Computed values

* dissociation of adsorbed HI into adsorbed H and I on Ir(111) with 13.6 preadsorbed F atoms per nm², lateral cell area: 1.03 nm²: RPBE//rev-vdW-DF2 (remark: an adsorbed state may be short-lived) forward activation barrier from the adsorbed reactant 0.35 eV